DFT results

Compound	Space group	System	experiment	Functional	Remark	Result
4H-SiC	P63mc	-	hole mass = 1 m_e (4H, 300 K)	GGA-PBEsol	-	hole mass (harmonic mean over directions) 0.622 m_e
orthorhombic SrHgPBr	Pmm2	+2% uniaxial deformation along [001], cell otherwise fixed	-	GGA-PBE	without LO-TO splitting	top optical phonon 330 cm⁻¹
CdZnSe2	P3m1	+1% biaxial strain in the (0001) plane, other dimensions held	-	Stillinger-Weber (force field)	-	lowest optical phonon at the zone centre (negative if imaginary) 73.20 cm⁻¹
trigonal Mg3CdZn2S6	P3m1	-	-	PET-OMat-S (machine-learned potential)	without LO-TO splitting	top optical phonon 386 cm⁻¹